{"formula": "bixbyite In2O3", "sg": "Ia-3", "case": "Ga on In's site next to Mo on In's site, charge +2, spin 1/2, on the In site with 6 O at a mean 2.19 Å and the In site with 6 O at a mean 2.19 Å, about C1 symmetry, nucleus: In with 6 O at 2.11 to 2.30 Å, 3.37 Å from the atom with the most spin", "xc": "r2SCAN on HSE06 geometries", "¹¹⁵In nuclear quadrupole coupling constant [MHz]": 166, "site spin magnetisation (Voronoi-cell integration) [electrons]": 0.012}